Calculated properties

crystal	space group	system	functional	static k value	experiment
YAlO3	R-3c	+1% biaxial strain in the (0001) plane, other dimensions held	PBEsol	70.2	unstrained YAlO3 (phase not stated): static permittivity = 16 (77 K, at 10 GHz)